DFT results

[rSCAN] ordered Sn0.75Ge0.25O2 (No. 3), +2% uniaxial strain along [010]: average electron effective mass = 0.21 m0